When the carbon vacancy paired with vanadium on the silicon site in 4H-CSi (space group P6$_3$mc) (4H polytype, charge +1, spin 1, on the hexagonal site of C and the hexagonal site of Si, about C3v symmetry, nucleus: C with 4 Si at 1.88 to 1.89 Å, 3.83 Å from the atom with the most spin, mean of 3 alike) is calculated with r2SCAN on HSE06 geometries, the net spin on the atom (in its Voronoi cell) is 0.001 electrons.
When Si on Hf's site next to Sn on Hf's site in monoclinic HfO2 (space group P21/c) (charge +1, spin 1/2, about C1 symmetry, nucleus: Si with 4 O at 1.64 to 1.67 Å, part of the defect, 2.84 Å from the atom with the most spin) is calculated with PBEsol on HSE06 geometries, the net spin on the atom (in its Voronoi cell) is -0.003 electrons.